## gaseous SiEtCl2, name: dichloro(ethyl)silicon
ωB97X-D3(BJ) results
Hirshfeld charge on Si: 0.29 e
Hirshfeld (stockholder) charge of the coordinated ethyl group: -0.05 e
partial charge per Cl atom (Hirshfeld): -0.12 e
integrated spin density on the Si atom (Hirshfeld partitioning): 0.69
Hirshfeld ρ_spin(C₂H₅): 0.12
Hirshfeld ρ_s per Cl atom: 0.10